First-principles data

Task: estimate the DFT-r2SCAN result for the (11-20) surface of CdZnTe2 (P3m1) (6.6 Å film).
Answer: average nearest-neighbour interatomic distance 2.652 Å, extent of the slab's atomic coordinates along the surface normal 4.987 Å and minimum interatomic distance 2.577 Å

Task: estimate the DFT-PBEsol result for the (110) face of θ-alumina (C2/m) (film 5.7 angstroms in thickness).
Answer: average nearest-neighbour interatomic distance 1.790 Å, extent of the slab's atomic coordinates along the surface normal 5.150 Å and minimum interatomic distance 1.711 Å